Computed values

* one Cu atom on free-standing monolayer graphene with a V2 defect singly H-terminated at all 4 rim sites, at the energy maximum along the penetration reaction coordinate: r2SCAN+rVV10 shortest Cu-H distance 1.92 Å